Simulation summary

Formula & Space group & System & Functional & Cell volume per atom [Å3/atom] \\
\hline
NbTi$_{3}$C$_{4}$ & R$\bar{3}$m & -1% (0001) biaxial strain & GFN1-xTB (tight binding) & 9.3 \\
Sn$_{3}$Si$_{5}$ & Cmm2 & uniaxially strained by -2% along [100] & DFT (LDA) & 23.7 \\